Crystal, System, Method, Remark, ¹⁴N isotropic hyperfine coupling constant [MHz], Dipolar hyperfine coupling T of ¹⁴N (A∥ = A_iso + 2T) [MHz]
β-silicon nitride, "C–C defect pair (C(Si)–C(Si)), charge -1, spin 1/2, about C1 symmetry, nucleus: N with 1 C at 1.45 Å and 2 Si at 1.75 to 1.77 Å, 1.45 Å from the atom with the most spin", r2SCAN on HSE06 geometries, this charge is never the stable one; in a test radical the isotropic part was over 25% off the all-electron value, 6.35, 3.97